Computed values

With PET-MAD-S 1.6 (machine-learned potential), we obtain for Mo2GeSi3 [No. 38] an E_form of -0.4 eV atom⁻¹.
With PBEsol, we obtain for Ge2Si [No. 44] an atomic volume of 22 A^3/atom.
Calculations on Ba2CaC3N6 [No. 12] with LDA yield an energy of mixing ΔE_mix (reference states: CaCN2 and BaCN2, both in space group R-3m) of 9.062 meV per atom.
Calculations on CaLa2InN [P4/mmm] (on the lattice of SrLa2InN) with r2SCAN yield an avg. NN distance rNN of 2.793 Å and a ⟨d⟩ from the Ca site to its 2 NNs of 2.626 Å.
With MACE-MPA-0 (machine-learned potential), we obtain for MgGa2GeO6 [R3] an E_form of -2.1 eV atom⁻¹.
With r2SCAN, we obtain for Al4P3Sb [No. 38] (-1% axial strain in the [100] direction) an atomic volume of 22 A^3/atom.
Calculations on Sn3C2Ge [No. 8] with HSE06 yield a theoretical band gap Eg of 0.0 eV.
With PBEsol, we obtain for MnVFe10 intermetallic [No. 12] (remark: doubtful) a bulk modulus B of 215 GPa.